Simulation summary

Compound, Space group, Theory, Result
HfO6SnSrZr, R3m, GGA-PBE, lattice parameter a 5.891 Å; unit cell dimension c 14.63 Å; ρ_calc 6.479 g/cm3; nearest-neighbor distance averaged over all atoms 2.129 Å; distance from hafnium to the closest atom in its first coordination shell 2.006 Å; distance from hafnium to the furthest atom in its first coordination sphere 2.197 Å
RbSn3VO9, P-6c2, PBE+U, lattice parameter a 7.482 Å; unit cell dimension c 10.63 Å